splitting of chemisorbed Ta(CH3)Cl2 into adsorbed Ta(CH3)Cl and a chlorine adatom on Si-terminated TaSi2(10-12) was studied in rev-vdW-DF2, where its Ta-Cl bond length in the transition state (breaking bond) equals 3.44 angstrom, its magnitude of the TS imaginary frequency with the slab atoms held fixed equals 88 cm^-1, its net Bader charge of the adsorbate at the transition state equals -0.27 e and its zero-point energy correction to the forward activation energy equals -0.02 eV. Within rev-vdW-DF2, the reaction Al(CH3)3* + TaCl5* → Al(CH3)3Cl* + TaCl4* on the Al-terminated Al3Ta(110) surface (remark: further bonds break past the saddle) is found to have a Ta-Cl bond length in the transition state (breaking bond) of 3.25 angstrom, a d(Al–Cl) at the transition state for the incipient bond of 3.15 angstrom, a magnitude of the TS imaginary frequency with the slab atoms held fixed of 55 cm^-1, a net Bader charge of the adsorbate at the transition state of -3.00 e and a zero-point energy correction to the forward activation energy of 0.01 eV.